Calculated properties

With DFT (PBEsol), we obtain for an interstitial N atom at the Σ5 (310)[001] symmetric tilt boundary of L1₂ Al3Sc (one solute atom per 1.06 nm²) (remark: not checked against measurements) an energy of the solute at its most stable segregation site minus that at an interstitial site in bulk Al3Sc of -1.01 eV.